DFT results

compound  symmetry  theory  result  measured
alpha-TeO2  P41212  PBE  ΔH_f -0.98 eV atom⁻¹  formation enthalpy = -322.6 kJ/mol (298 K)
C14 ZrAl2  P63/mmc  vdW-DF3-opt2  cell volume per atom 17.5 Å^3/atom  -